First-principles data

fluorinated m-HfO2(-111) at a coverage of 18.3 F atoms nm⁻², C atom (bonded to O and Co; C-O 1.14 Å, C-Co 1.80 Å; one of 5 alike) of intact adsorbed dicobalt hexacarbonyl tert-butylacetylene, coverage 0.76 × 10¹⁴ cm⁻² by r²SCAN ΔSCF on r²SCAN+rVV10 geometries (remark: not checked against measurements; the surface is metastable, as it has a lower form; a bond of the surface opens) => initial-state part of the C 1s shift (relative to C bonded to O and Co in gaseous CCTBA, a mean over 5 such atoms) 0.70 eV